First-principles data

## the gas-phase reaction GeH3(vinyl) → GeH3 + vinyl
PBE0-D3(BJ) results
Ge-C distance to the leaving ligand in the reactant: 1.931 Å
total Wiberg-Mayer bond order to the leaving ligand: 0.94
relaxed force constant of the bond that breaks: 277 N/m
Bader charge on the leaving ligand in the reactant: -0.39 e
electronic dissociation energy to unrelaxed fragments: 382 kJ/mol

## gas-phase reaction Ge(CF3)4 → Ge(CF3)3 + CF3
PBE0-D3(BJ) results
Ge-C distance to the leaving ligand in the reactant: 2.005 Å
total Wiberg-Mayer bond order to the leaving ligand: 0.83
relaxed force constant of the bond that breaks: 228 N/m
Bader charge on the leaving ligand in the reactant: -0.39 e
electronic dissociation energy to unrelaxed fragments: 306 kJ/mol